First-principles data

Crystal & Symmetry & Case & Method & Remark & Surface energy σ [J/m^2] \\
\hline
YbAl$_3$ (1 1 1) & No. 221 & 9.7 Å thick & DFT-r2SCAN & doubtful & 1.37 \\